CaTiF<sub>6</sub> (C2/m), (100) slab, 8.2-Å-thick slab by DFT-r2SCAN => valence band maximum below the vacuum level 10.0 eV